BeSe (F-43m, No. 216), in tension along [100], other stresses relaxed / DFT-r2SCAN (remark: past the first instability in r2SCAN) / E_strain at tensile strain ε = 45% 992.2 meV atom⁻¹ / E_strain at tensile strain ε = 47.5% 1083.9 meV atom⁻¹ / E_strain at tensile strain ε = 50% 1176.4 meV atom⁻¹ / E_strain at tensile strain ε = 52.5% 1269.3 meV atom⁻¹ / E_strain at tensile strain ε = 55% 1362.0 meV atom⁻¹ / E_strain at tensile strain ε = 57.5% 1453.9 meV atom⁻¹
HfO2 (Pca2_1, No. 29), polar orthorhombic structure, axes b < c < a, in tension along [001], other stresses relaxed / DFT-r2SCAN / E_strain at tensile strain ε = 9.4% 98.6 meV atom⁻¹ / E_strain at tensile strain ε = 9.7% 104.0 meV atom⁻¹ / E_strain at tensile strain ε = 10% 109.2 meV atom⁻¹
TaAl3 (I4/mmm), D022 structure, in compression along [110], other stresses relaxed / DFT-r2SCAN / stored elastic energy at 0.8% strain in compression 1.0 meV atom⁻¹ / stored elastic energy at 2% strain in compression 6.6 meV atom⁻¹ / stored elastic energy at 4% strain in compression 28.4 meV atom⁻¹ / stored elastic energy at 6% strain in compression 68.1 meV atom⁻¹ / stored elastic energy at 8% strain in compression 129.2 meV atom⁻¹ / stored elastic energy at 10% strain in compression 215.6 meV atom⁻¹
ScAl3 (Pm-3m, No. 221), L12 structure, in biaxial tension in (100), equal strains in the plane, free along its normal / DFT-r2SCAN / strain energy at 0.8% biaxial strain 1.5 meV atom⁻¹ / strain energy at 2% biaxial strain 9.2 meV atom⁻¹ / strain energy at 4% biaxial strain 34.5 meV atom⁻¹ / strain energy at 6% biaxial strain 72.6 meV atom⁻¹ / strain energy at 8% biaxial strain 120.1 meV atom⁻¹